DFT results

Crystal  Space group  Method  Volume at room temperature from a machine-learned potential including vibrational effects [Å³ per atom]
ordered K0.75Na2.25Bi  #221  a learned potential, at 300 K with vibrations, on a structure that the potential relaxed and DFT didn't  30.48